Calculated properties

We ran DD-PBE0 on HSE06 geometries on Ca on Al's site next to Ca on Al's site in wurtzite AlN (P63mc) (charge +1, spin 3/2, about C1 symmetry, nucleus: N with 3 Al at 1.90 to 1.94 Å and 1 Ca at 2.22 Å, 3.82 Å from the atom with the most spin) (remark: the ground state is unsure) and found that its a_iso(¹⁴N) is 7.48 MHz, its ¹⁴N anisotropic hyperfine constant b (A∥ = a + 2b) is 11.9 MHz, its quadrupolar coupling constant C_Q for nitrogen-14 is 5.19 MHz and its net spin within the atom's Voronoi cell is 0.752 electrons.